Calculated properties

Within DFT-r2SCAN, Ni₃CuO [Pm-3m] is found to have a formation energy of -0.15 eV/atom. BaMg₂Au [Cmcm] was studied in DFT-r2SCAN, where its permittivity at 633 nm (ε1) equals -3.6 and its permittivity at 633 nm (ε2) equals 13.